Calculated properties

(2,4-dimethylpentadienyl)(ethylcyclopentadienyl)ruthenium adsorbed on a full inhibitor layer of acetic acid (bound by AcOH + OH* → C2H3O2* + H2O; 3.4 per nm²) on amorphous SiO2 with 4.1 OH/nm² (1.45 nm² supercell, gas pressure 10 Pa) was studied in transition-state theory on ωB97M-V//r²SCAN+rVV10 (remark: not checked against measurements; crowded by its periodic images; one patch of a glass that a learned potential made; the slab has a lower form; with estimated vibrations), where its log10 θeq of the intact molecule at 250 °C, neglecting reactions equals -7.5.